First-principles data

According to HSE06 ΔSCF on r²SCAN+rVV10 geometries, a C atom (in C4H12NO3Si; bonded to 3 H and N; one of 2 alike) of the adsorbed product of the step O-SiMe2(NMe2)* + O3 → O-SiMe(NMe2)(OOOMe)* (earlier: SiMe2(NMe2)2 binds at O-H and loses NMe2 as HNMe2) on α-cristobalite SiO2(101) with 4.9 single silanols per nm² (coverage 0.61 per nm²) (remark: not checked against measurements; the product may have lower forms) has a change in C 1s binding energy from that of C bonded to one N and 3 H in bis(dimethylamino)dimethylsilane vapour of 0.05 eV.
At the HSE06 ΔSCF on r²SCAN+rVV10 geometries level, a C atom (bonded to 3 H and N; one of 2 alike) of intact adsorbed HNMe2 on bare monoclinic HfO2(001) (coverage 0.95 per nm²) (remark: not checked against measurements; the surface is metastable, as it has a lower form) shows a core-level C 1s binding-energy shift relative to C bonded to 3 H and N in gaseous HNMe2 of 0.18 eV.
According to HSE06 ΔSCF on r²SCAN+rVV10 geometries, a C atom (bonded to H and 2 C, and to Si of the surface) of intact adsorbed Pt(MeCp)Me3 on bare (0001) face of beta-Si3N4 (surface concentration Γ = 0.67 nm⁻²) (remark: not checked against measurements; the surface is metastable, as it has a lower form; partly dissociated, with a bond stretched by over 18%; at best metastable, as a reacted form is lower) has a core-level C 1s binding-energy shift (relative to C bonded to H, 2 C and Pt in gaseous Pt(MeCp)Me3, 1.41, 1.43 and 2.33 Å from its heavy neighbours) of -0.47 eV.
According to PBEsol ΔSCF on r²SCAN+rVV10 geometries, a C atom (in a molecule with no bond to the surface; bonded to H, 2 C and Ru; C-C 1.41 to 1.42 Å, C-Ru 2.25 Å; one of 6 alike) of intact adsorbed (benzene)(1,3-cyclohexadiene)ruthenium on non-crystalline Al2O3 carrying 7.2 OH per nm² of surface (surface concentration Γ = 0.90 nm⁻²) (remark: not checked against measurements; one small patch, and a learned potential made the glass; the surface is metastable, as it has a lower form) has a core-level C 1s binding-energy shift (relative to C bonded to H, 2 C and Ru in gaseous Ru(C6H6)(chd), a mean over 6 such atoms) of -0.59 eV.